DFT results

## Ce$_{5}$AgSn$_{3}$ (space group P6$_{3}$/mcm)
r2SCAN results
magnetisation μ$_{0M}$: 0.31 T
spin polarization at E$_{F}$: 88 %

## Cs$_{2}$CaIBr$_{3}$ (space group Immm)
r2SCAN+rVV10 results
CBM effective mass: 0.41 m₀

## SrY$_{2}$PtO$_{5}$ (space group P4/mbm)
r2SCAN shifted to the HSE06 gap results
photon energy at which the direct absorption coefficient reaches 1 μm⁻¹: 4.30 eV
calculated onset–gap separation (E$_{onset}$ − E$_{gap}$): 0.04 eV
photon energy at which the direct absorption coefficient reaches 10 μm⁻¹: 4.57 eV
α at 589 nm (direct transitions only): 0.00 per μm
maximum theoretical PV efficiency for a 0.5-micrometer-thick absorber (direct absorption only): 0.0 %

## K$_{2}$PbPuCl$_{8}$ (space group Pmmm)
r2SCAN+rVV10 results
magnetic moment on the plutonium atom: 3.98 μB

## NaGa5I6 (space group C2/m)
r2SCAN+rVV10 results
Na-site V$_{zz}$: 0.061 ×10²¹ V/m²
η of the EFG at Na: 0.01
magnitude of the Na quadrupole coupling constant: 0.152 MHz
frequency of the uppermost Na NQR line: 0.076 MHz

## TaSeCl (space group P2$_{1}$/m)
r2SCAN+rVV10 results
calculated band gap: 0.00 eV

## Co3CdN (space group Pm-3m)
r2SCAN results
magnetisation μ$_{0M}$: 0.78 T
spin polarization at E$_{F}$: -49 %

## Tl$_{3}$NpS$_{3}$ (space group P2$_{1}$/m)
r2SCAN+rVV10 results
average volume per atom: 29.1 A^3/atom

## ReSi$_{2}$O$_{3}$(PO$_{4}$)$_{3}$ (space group P$\bar{1}$)
r2SCAN results
stiffness matrix element C$_{24}$: 2.2 GPa
stiffness matrix element C$_{25}$: -6.8 GPa
stiffness matrix element C$_{26}$: -1.6 GPa
stiffness matrix element C$_{34}$: 7.0 GPa
stiffness matrix element C$_{35}$: -26.6 GPa
stiffness matrix element C$_{36}$: -2.8 GPa

## BaZnAl$_{2}$ (space group R$\bar{3}$m)
r2SCAN results
mean Bader atomic volume of barium: 31.4 Å^3
mean Bader atomic volume of zinc: 27.7 Å^3
mean Bader atomic volume of aluminum: 22.8 Å^3

## MgMnTeO$_{6}$ (space group P$\bar{3}$1c)
r2SCAN+U results
∂E$_{g}$/∂p: 12.1 meV/GPa
calculated bandgap volume deformation potential α$_{V}$: -1.53 eV
calculated rate of change of the minimum vertical gap with the natural logarithm of volume: -1.50 eV
log-log slope of magnetic moment versus volume: 0.26
bulk modulus B: 126 GPa

## Sr$_{22}$Nb$_{10}$O$_{47}$ (space group P1)
r2SCAN results
electron density-of-states effective mass: 3.0 m₀
effective density of states in the conduction band at room temperature: 1.3e+20 cm⁻³
energy separation to the next conduction band: 0.26 eV
effective hole mass: 10 m₀
m$_{h}$* (DOS): 3.6 m₀
valence-band effective DOS at room temperature: 1.7e+20 cm⁻³